Calculated properties

[r²SCAN+rVV10] needle-like SrHfSe3 (Pnma): net spin moment = 0.0 μB/atom
[r²SCAN+rVV10] orthorhombic HgGeSe3 (C222): net spin moment = 0.0 μB/atom
[r²SCAN+rVV10] trigonal BiF3 (P-3m1): net spin moment = 0.0 μB/atom
[r2SCAN meta-GGA] orthorhombic TaPt3 (Pmmn): net spin moment = 0.0 μB/atom